optB86b-vdW predicts that tantalum titanium vanadium carbide (Ta2TiVC4) in #12 (-1.2% strain applied along the [010] axis) has a calculated band gap E_g of 0.00 eV.